Q: What does r2SCAN+rVV10 with HSE06 band edges give for Co on Mo's site in 2H-MoS2 (P63/mmc) (remark: such peaks were too low in GaN; this method missed its lab check on levels)?
A: The free-to-bound emission peak (radiative electron capture, initial q = 0) is 0.69 eV.

Task: estimate the r2SCAN-D4/SMD//B3LYP-D4 with no outer waters result for the aqueous conversion of [Ti(C3H4O3)(OH)2(H2O)2] (distorted octahedral, singlet, ligand bound by 1 alcohol O and 1 carboxyl O) to [Ti(C3H5O3)(OH)3] (trigonal bipyramidal, singlet, ligand bound by 1 alcohol OH and 1 carboxyl O, protonated at coordinated alcohol O) (balanced by liquid water; ligand, in any protonation state: L-lactate) (remark: not checked against measurements).
Answer: standard Gibbs free energy change at 25 °C 14.6 kJ/mol

Q: What does r²SCAN give for hafnium-doped wurtzite AlN (6.25% of the cation sites) with 2.08% compensating cation vacancies ((0001) film, biaxial strain ε = -3%, one quasi-random cation arrangement in an Al<sub>44</sub>Hf<sub>3</sub>N<sub>48</sub> cell) (remark: not checked against measurements)?
A: The static relative permittivity ε<sub>r</sub> normal to c at constant strain is 7.98 and the static k value along c at fixed strain is 9.51.

Task: estimate the r2SCAN on r2SCAN+rVV10 geometries result for a C atom (bonded to H and 2 C) of intact adsorbed hexafluoroacetylacetone (enol) on unpassivated silicon (100) in the p(2×2) tilted-dimer structure (adsorption density 0.85 nm⁻²).
Answer: C Bader charge (ground state) -0.16 e

Q: What does r2SCAN ΔSCF on r2SCAN+rVV10 geometries give for an As atom (bonded to 3 Ru of the surface) of reacted AsH3 (split into As (on Ru) and 3 × H (on Ru)) on O(2×2)/Ru(0001) surface with hcp-site O at 1/4 ML coverage (adsorption density 0.99 nm⁻²) (remark: its lab check passed, but had no case like this; its calibration, in a metal, may not carry over; other products may be lower)?
A: The As 3d5/2 binding energy (referenced to the Fermi level, calibrated to one measured line) is 40.29 eV.

Q: What does r²SCAN give for H interstitial in 1:2:1 (In:Ga:Zn) amorphous In-Ga-Zn oxide (mean for O sites in In1Ga3 coordination) (remark: a learned potential made the glass; not checked against measurements)?
A: The site energy relative to the O-site mean in charge state +1 is 0.10 eV.

Q: What does PBEsol + Landauer transport give for oxygen at the Σ3 (111) coherent twin boundary with a [1-10] tilt axis in fcc rhodium (interstitial solute, 5.33×10¹⁴ atoms/cm²) (remark: the same calculation in r2SCAN missed its lab check on pure metals' clean boundaries; the solute hardly binds there; the solute's site lies off the boundary plane; may not be converged)?
A: The solute-induced increase in specific grain boundary resistance is 0.39 fΩ m², the area-specific resistance is 0.468 fΩ m², the mean electron reflectivity is 50.9 % and the conductance per area from the Landauer formula is 1.087 ×10¹⁵ S/m².

Task: estimate the r2SCAN + Boltzmann transport with a constant mean free path result for CaZn<sub>11</sub> (No. 141) (crystal structure from r2SCAN) (remark: not checked against measurements).
Answer: transverse Lorentz-force magnetoresistance Δρ/ρ (mean over three axes, B × MFP = 100 T nm) 3.3 %, transverse Lorentz-force magnetoresistance Δρ/ρ (mean over three axes, B × MFP = 1000 T nm) 58 %, longitudinal orbital magnetoresistance Δρ/ρ at Bℓ = 100 T nm, averaged over three axes 1.7 % and longitudinal orbital magnetoresistance Δρ/ρ at Bℓ = 1000 T nm, averaged over three axes 18 %